Computed values

Compound  Case  Theory  Remark  log10 of the forward rate constant in s⁻¹ at 200 °C, per site at unit coverages  log10 of the forward rate constant in s⁻¹ at 300 °C, per site at unit coverages  log10 of the forward rate constant in s⁻¹ at 400 °C, per site at unit coverages
reaction Rh(MeCp)(chd)* + H* → Rh(chd)* + MeCpH* on Rh(211)  MeCpH: 1-methylcyclopentadiene, chd: 1,3-cyclohexadiene  harmonic transition-state theory on RPBE//rev-vdW-DF2  an adsorbate's ring lies on the surface, and has nearly left its metal; the saddle is only one stage's, and another may be higher; a lower path, on which other bonds change too, may exist; DFT didn't follow the whole path  1.9  3.8  5.2